Calculations on a dilute As solute in Ta2FeGe6 in Immm with r2SCAN meta-GGA yield an enthalpy of solution of As of -0.28 eV, a heat of solution of arsenic at its solubility limit of 0.33 eV, a misfit volume of As of 1.4 Å3 and a ΔH_sol(saturation) − ΔH_sol(elemental reference) of 0.60 eV. Calculations on a dilute As solute in Co3NiSi4 in R3 with r2SCAN meta-GGA yield an enthalpy of solution of As of 1.52 eV, a heat of solution of arsenic at its solubility limit of 1.69 eV, a misfit volume of As of 3.7 Å3 and a ΔH_sol(saturation) − ΔH_sol(elemental reference) of 0.17 eV.